Computed values

| formula | space group | case | method | result |
|---|---|---|---|---|
| ordered Cd$_{0.4}$Hg$_{0.4}$Zn$_{0.2}$S | R3m | -1.5% biaxial strain in the (0001) plane | PET-OMAD-S (machine-learned potential) | lowest zone-center optical phonon frequency (negative if imaginary) 20.20 1/cm |
| HfNbV$_{4}$ | F-43m | - | PBEsol | Voigt-Reuss-Hill Poisson ratio ν$_{VRH}$ 0.456; longitudinal sound velocity v$_{l}$ (polycrystalline) 4.793 km/s; speed of sound (shear waves, polycrystal) 1.371 km/s; θ$_{D}$ from the mean sound velocity 188.0 K |
| InNbTi | I4mm | on the lattice of HfNbIn | PBEsol | density of states N(E) averaged over approximately E$_{F}$ ± 0.2 eV 1.279 states/eV per atom; mean Fermi velocity ⟨v$_{F}$⟩ 2.270 10⁵ m/s; Drude ħω_p (rms average over x, y and z) 3.309 eV; bare in-plane plasma frequency ω$_{p}$,ab 3.638 eV; c-axis Drude plasma frequency 2.526 eV; directionally averaged resistivity–mean free path product 12.16 10⁻¹⁶ Ω m² |
| SrZnWO5 | C2/c | - | PBEsol | lowest zone-center optical phonon frequency (negative if imaginary) -117.5 1/cm; direction-averaged optical dielectric constant 4.861; mean long-wavelength refractive index 2.205 |